SrCaZrTiO6 (space group I-4), -2% uniaxial strain along [100] by DFT-LDA => volume 12 Å³/atom